[DFT (r2SCAN)] orthorhombic ZnInCrSe4 in Imma: rms displacement at 298 K (Cr, a) = 0.084 Å, rms displacement at 298 K (Cr, b) = 0.087 Å, rms displacement at 298 K (Cr, c) = 0.084 Å, rms displacement at 298 K (Se, a) = 0.088 Å, rms displacement at 298 K (Se, b) = 0.092 Å, rms displacement at 298 K (Se, c) = 0.089 Å
[HSE06 with spin–orbit coupling] orthorhombic MgSiP2 in Pna21, mobile holes (h⁺): Seebeck coefficient at 300 K (doping 1e+18 per cm³) = 452 μV/K, Seebeck coefficient at 300 K (doping 1e+19 per cm³) = 259 μV/K, Seebeck coefficient at 300 K (doping 1e+20 per cm³) = 102 μV/K, Seebeck coefficient at 300 K (doping 1e+21 per cm³) = 69 μV/K